With GGA-PBEsol, we obtain for the band of the antisymmetric Si-O stretch of O bonded to two Si (one mode per cell) at the reacting site before the step O-SiMe3* + MoO2Cl2 → O-MoO2Cl* + SiMe3Cl (earlier: SiMe3(NMe2) binds at O-H and loses NMe2 as HNMe2) on (101)-oriented alpha-cristobalite SiO2 with 4.9 Q3 Si-OH surface sites per nm² (1.6 nm² cell) an average interatomic distance in the bonds that stretch of 1.637 Å. With r2SCAN+rVV10, we obtain for the reaction SiCl4 → SiCl3* + Cl* (dissociative adsorption) on bare monoclinic HfO2(-111) (1.31 nm² cell) a Si-O bond length of the newly formed bond in the product of 1.59 Å and a Cl-Hf bond length of the newly formed bond in the product of 2.43 Å.